First-principles data

1. Ir2CoAl4 (R-3m), (0001) surface, 6.6 Å film: SevenNet-l3i5 (machine-learned potential) surface energy σ 1.2 J m⁻²
2. Hg2Cd4Se3Te3 (No. 156), Ag_Hg (next to 1 Se and 3 Te), 1/6 substitution: PET-OMat-S (machine-learned potential) substitution energy E_sub 0.2 eV
3. In2ZnNiRh4 (No. 123), Sn_In (site 2 of 2), 25% Sn substitution: HSE06 near-Fermi-level density of states (DOS, window half-width ≈ 0.4 eV) 0.224 states/eV per atom, spin polarisation in the vicinity of the Fermi level -22.42 %, net spin magnetization integrated over the cell 4.014 μ_B, largest on-site spin moment 1.387 μ_B
4. γ-CuBe, (110) slab, film 9.4 angstroms in thickness: r2SCAN near-Fermi-level density of states (DOS, window half-width ≈ 0.2 eV) 0.252 states/eV per atom
5. AsP, Ge_As in a sheet, 6.25% Ge substitution: HSEsol E_vac − E_CBM 4.7 eV
6. PdBaGeSi2 (No. 107), (100) slab, film 8.8 angstroms in thickness: HSE12s calculated band gap E_g 0.0 eV
7. Al2GeSe (No. 122), (110) slab, film 10.1 angstroms in thickness: r2SCAN avg. NN distance r_NN 2.444 Å, height difference between the highest and lowest nuclei in the film 8.947 Å, smallest interatomic separation 2.412 Å
8. Ta2Co (I4/mcm), Ge substituting for Ta, 1 in 16: SOGGA (remark: doubtful: it includes the strain energy of another functional's geometry) substitution energy E_sub 0.3 eV
9. AgRh2Zr2 (No. 127), (100) slab, film 11.2 angstroms in thickness: WC calculated band gap E_g 0.0 eV
10. InPt2Np2 (No. 127), (100) slab, film 3.8 angstroms in thickness: r2SCAN net magnetization 1.7 μ_B/atom
11. Cu2Pt3W (No. 123), (101) slab, film 8.0 angstroms in thickness: LDA near-Fermi-level density of states (DOS, window half-width ≈ 0.2 eV) 0.680 states/eV per atom
12. β-CuCNS (No. 186), Zn_C, 1/8 substitution: PBEsol (remark: doubtful: the moment doesn't fit the electron count, so bands are partly filled on this k-mesh) net spin magnetization integrated over the cell 1.808 μ_B, largest on-site spin moment 0.884 μ_B
13. Al2PAs (No. 29), (100) slab, film 13.6 angstroms in thickness: SCAN ionization energy 5.7 eV
14. Sc3Cu (Immm), (010) surface, 7.1 Å film: HISS near-Fermi-level density of states (DOS, window half-width ≈ 0.2 eV) 0.804 states/eV per atom
15. NiBeMg5O8 (No. 71): HSE06 Voigt–Reuss–Hill shear modulus 104.1 GPa, modulus of elasticity (Hill average) 256.8 GPa, ν (Hill average) 0.234, polycrystalline longitudinal sound velocity 8.816 km/s, transverse sound velocity v_t of the polycrystalline aggregate 5.198 km/s, elastic Debye temperature θ_D 820.9 K
16. Sn5AuSb4 (No. 139): PBEsol near-Fermi-level density of states (DOS, window half-width ≈ 0.2 eV) 0.539 states/eV per atom
17. Fe2Na2OSe2 (No. 139), (100) slab, film 10.0 angstroms in thickness: HSE12s calculated band gap E_g 0.0 eV
18. ZnPt2ScSr (No. 119), (100) slab, film 8.3 angstroms in thickness: r²SCAN+SOC calculated band gap E_g 0.0 eV
19. K2CN2 (No. 12), (100) slab, film 5.4 angstroms in thickness: r²SCAN+D3(BJ) ionization energy 2.7 eV
20. Ga6Zr9HfO2 (No. 38), close dopant pair: r2SCAN a-axis length 11.40 Å, unit-cell edge length b 13.91 Å, c 8.029 Å, shortest Hf···Hf pair distance d_min 3.263 Å
21. In3AsSSe2 (Pmn21), (100) surface, 6.2 Å film: PBEsol surface energy σ 0.5 J m⁻²
22. BiPd9Ca2 (No. 123), Pt_Pd (site 1 of 4), 1/18 substitution: PBEsol substitution energy E_sub 0.2 eV
23. Pd3NbZr4 (No. 123), (110) slab, film 9.6 angstroms in thickness: r2SCAN near-Fermi-level density of states (DOS, window half-width ≈ 0.2 eV) 1.173 states/eV per atom
24. In2Au3PdNi3 (No. 8): MACE-MPA-0 (machine-learned potential) transverse sound velocity v_t of the polycrystalline aggregate 1.567 km/s, elastic Debye temperature θ_D 209.9 K